Calculated properties

When (NH4)2Fe(C2O4)Cl3·2H2O (P21/m, #11) is calculated with HSE06, the computed least direct gap is 3.53 eV. When GaSiAsTe (P3m1) is calculated with r2SCAN+rVV10, the mean electron effective mass is 0.25 m_e. We ran r2SCAN+rVV10 on the 121Sb Mössbauer spectrum of CsCdSbS3 (P21/m, #11) and found that its isomer shift against InSb (Sb) is -6.93 mm/s, its quadrupole coupling (Sb) is 9.71 mm/s, its field gradient Vzz (Sb) is -22.1 ×10²¹ V/m² and its field gradient's asymmetry (Sb) is 0.05. We ran r2SCAN on Sr2RuGa2 (C2/m) and found that its formation energy is -0.34 eV/atom. When KNaSO4 (P3m1, #156) is calculated with r2SCAN, the mean Bader basin volume (K) is 18.1 Å³, the mean Bader basin volume (Na) is 8.8 Å³, the mean Bader basin volume (S) is 3.5 Å³ and the mean Bader basin volume (O) is 16.5 Å³. We ran r2SCAN on NpAu2Si2 (I4/mmm, #139) and found that its colour CIELAB (L*) is 76, its colour CIELAB (a*) is -2, its colour CIELAB (b*) is 2 and its colour CIELAB (C*) is 3. We ran r2SCAN on CuTaO3 (R-3, #148) and found that its computed least direct gap slope with log volume is 1.30 eV and its hydrostatic bulk modulus is 86.2 GPa. We ran r2SCAN on Ti2Mn4Ga3 (C2/m, #12) and found that its electrons per atom (filled shells, Ga 4p) is 2.7 and its band centre from the Fermi level (filled shells, Ga 4p) is -3.33 eV.